Rb2NaCdF6 in Fm-3m by DFT-r2SCAN → states at the Fermi level per eV per atom of its element (Cd 4d) 1.14, states at the Fermi level per eV per atom of its element (F 2p) 0.81
intermetallic Sr<sub>2</sub>Zn<sub>2</sub>Al in C2/m, no. 12 by DFT-r2SCAN → states at the Fermi level per eV per atom of its element (Sr 4d) 0.66, states at the Fermi level per eV per atom of its element (Zn 3d) 0.009, states at the Fermi level per eV per atom of its element (Al 3p) 0.75
La2Pd4Al3 in Cmce by DFT-r2SCAN → states at the Fermi level per eV per atom of its element (La 5d) 0.91, states at the Fermi level per eV per atom of its element (La 4f) 0.095, states at the Fermi level per eV per atom of its element (Pd 4d) 0.28, states at the Fermi level per eV per atom of its element (Al 3p) 0.60
Ba<sub>2</sub>Pd<sub>4</sub>Ge<sub>3</sub>As in P-4m2, no. 115 by DFT-r2SCAN → states at the Fermi level per eV per atom of its element (Ba 5d) 0.46, states at the Fermi level per eV per atom of its element (Pd 4d) 0.28, states at the Fermi level per eV per atom of its element (Ge 4s) 0.041, states at the Fermi level per eV per atom of its element (Ge 4p) 0.68, states at the Fermi level per eV per atom of its element (As 4s) 0.019, states at the Fermi level per eV per atom of its element (As 4p) 0.30
lithium thallium iridium oxide (Li<sub>2</sub>Tl<sub>2</sub>IrO<sub>6</sub>) in C2/m, no. 12 by DFT-r2SCAN → states at the Fermi level per eV per atom of its element (Tl 6s) 0.017, states at the Fermi level per eV per atom of its element (Tl 6p) 0.057, states at the Fermi level per eV per atom of its element (Ir 5d) 1.52, states at the Fermi level per eV per atom of its element (O 2p) 0.15
intermetallic In<sub>4</sub>Sn<sub>2</sub>Bi in R-3m, no. 166 by DFT-r2SCAN → states at the Fermi level per eV per atom of its element (In 5s) 0.13, states at the Fermi level per eV per atom of its element (In 5p) 0.26, states at the Fermi level per eV per atom of its element (Sn 5s) 0.069, states at the Fermi level per eV per atom of its element (Sn 5p) 0.41, states at the Fermi level per eV per atom of its element (Bi 6s) 0.033, states at the Fermi level per eV per atom of its element (Bi 6p) 0.50
intermetallic Ba<sub>2</sub>Ag<sub>2</sub>Al<sub>3</sub> in C2/m, no. 12 by DFT-r2SCAN → states at the Fermi level per eV per atom of its element (Ba 5d) 0.71, states at the Fermi level per eV per atom of its element (Ag 4d) 0.050, states at the Fermi level per eV per atom of its element (Al 3p) 0.52
VRh6Zn5 in Cmmm by DFT-r2SCAN → states at the Fermi level per eV per atom of its element (V 3d) 0.87, states at the Fermi level per eV per atom of its element (Rh 4d) 0.50, states at the Fermi level per eV per atom of its element (Zn 3d) 0.021
scandium molybdenum indium carbide (Sc<sub>2</sub>Mo<sub>4</sub>In<sub>3</sub>C<sub>3</sub>) in C2/c, no. 15 by DFT-r2SCAN → states at the Fermi level per eV per atom of its element (Sc 3d) 0.41, states at the Fermi level per eV per atom of its element (Mo 4d) 1.02, states at the Fermi level per eV per atom of its element (In 5s) 0.035, states at the Fermi level per eV per atom of its element (In 5p) 0.18, states at the Fermi level per eV per atom of its element (C 2p) 0.10
Y<sub>4</sub>CoAt<sub>5</sub> in C2/m, no. 12 by r²SCAN+rVV10 → states at the Fermi level per eV per atom of its element (Y 4d) 0.40, states at the Fermi level per eV per atom of its element (Co 3d) 0.15, states at the Fermi level per eV per atom of its element (At 6p) 0.031
Ba2Mg15In2 in R-3m by DFT-r2SCAN → states at the Fermi level per eV per atom of its element (Ba 5d) 0.75, states at the Fermi level per eV per atom of its element (In 5s) 0.020, states at the Fermi level per eV per atom of its element (In 5p) 0.29
SrCaGe2 in Pmc21 by DFT-r2SCAN → states at the Fermi level per eV per atom of its element (Sr 4d) 0.44, states at the Fermi level per eV per atom of its element (Ca 3d) 0.28, states at the Fermi level per eV per atom of its element (Ge 4s) 0.025, states at the Fermi level per eV per atom of its element (Ge 4p) 0.18
La2NiPdSi4 in Amm2 by DFT-r2SCAN → states at the Fermi level per eV per atom of its element (La 5d) 0.52, states at the Fermi level per eV per atom of its element (La 4f) 0.085, states at the Fermi level per eV per atom of its element (Ni 3d) 0.43, states at the Fermi level per eV per atom of its element (Pd 4d) 0.19, states at the Fermi level per eV per atom of its element (Si 3p) 0.26
intermetallic MgRu<sub>2</sub>Ga<sub>2</sub> in P4/mbm, no. 127 by DFT-r2SCAN → states at the Fermi level per eV per atom of its element (Ru 4d) 0.68, states at the Fermi level per eV per atom of its element (Ga 4s) 0.011, states at the Fermi level per eV per atom of its element (Ga 4p) 0.14
strontium aluminum germanide (Sr<sub>2</sub>Al<sub>3</sub>Ge<sub>4</sub>) in Cmce, no. 64 by DFT-r2SCAN → states at the Fermi level per eV per atom of its element (Sr 4d) 0.20, states at the Fermi level per eV per atom of its element (Al 3p) 0.087, states at the Fermi level per eV per atom of its element (Ge 4s) 0.035, states at the Fermi level per eV per atom of its element (Ge 4p) 0.47
Mg2RhIn in P63/mmc by DFT-r2SCAN → states at the Fermi level per eV per atom of its element (Rh 4d) 0.63, states at the Fermi level per eV per atom of its element (In 5s) 0.078, states at the Fermi level per eV per atom of its element (In 5p) 0.87
intermetallic Mg<sub>4</sub>Au<sub>5</sub>Sn in P4/mmm, no. 123 by DFT-r2SCAN → states at the Fermi level per eV per atom of its element (Au 5d) 0.050, states at the Fermi level per eV per atom of its element (Sn 5s) 0.078, states at the Fermi level per eV per atom of its element (Sn 5p) 0.41
intermetallic Zr<sub>2</sub>AgZn<sub>16</sub> in R3m, no. 160 by DFT-r2SCAN → states at the Fermi level per eV per atom of its element (Zr 4d) 0.93, states at the Fermi level per eV per atom of its element (Ag 4d) 0.024, states at the Fermi level per eV per atom of its element (Zn 3d) 0.005
intermetallic Ca<sub>4</sub>Pd<sub>2</sub>Ag<sub>5</sub> in P2/m, no. 10 by DFT-r2SCAN → states at the Fermi level per eV per atom of its element (Ca 3d) 0.30, states at the Fermi level per eV per atom of its element (Pd 4d) 0.12, states at the Fermi level per eV per atom of its element (Ag 4d) 0.028
intermetallic BaCaGa<sub>3</sub> in Cmcm, no. 63 by DFT-r2SCAN → states at the Fermi level per eV per atom of its element (Ba 5d) 0.60, states at the Fermi level per eV per atom of its element (Ca 3d) 0.47, states at the Fermi level per eV per atom of its element (Ga 4s) 0.010, states at the Fermi level per eV per atom of its element (Ga 4p) 0.70
Ta<sub>4</sub>ZnSiC<sub>2</sub> in P-6m2, no. 187 by DFT-r2SCAN → states at the Fermi level per eV per atom of its element (Ta 5d) 0.51, states at the Fermi level per eV per atom of its element (Zn 3d) 0.018, states at the Fermi level per eV per atom of its element (Si 3p) 0.43, states at the Fermi level per eV per atom of its element (C 2p) 0.051
intermetallic La<sub>2</sub>CoGa<sub>4</sub>Sn<sub>2</sub> in I4/mmm, no. 139 by DFT-r2SCAN → states at the Fermi level per eV per atom of its element (Sn 5p) 0.20
intermetallic YRh<sub>4</sub>Sn in F-43m, no. 216 by DFT-r2SCAN → states at the Fermi level per eV per atom of its element (Y 4d) 0.24, states at the Fermi level per eV per atom of its element (Rh 4d) 0.97, states at the Fermi level per eV per atom of its element (Sn 5s) 0.16, states at the Fermi level per eV per atom of its element (Sn 5p) 0.14
intermetallic SrAu<sub>6</sub>In<sub>2</sub>Al<sub>2</sub> in C2/m, no. 12 by DFT-r2SCAN → states at the Fermi level per eV per atom of its element (Sr 4d) 0.35, states at the Fermi level per eV per atom of its element (Au 5d) 0.080, states at the Fermi level per eV per atom of its element (In 5s) 0.073, states at the Fermi level per eV per atom of its element (In 5p) 0.48, states at the Fermi level per eV per atom of its element (Al 3p) 0.37